Computed values

## HfW (Pm-3m)
GGA-PBEsol results
average volume per atom: 18.0 A^3/atom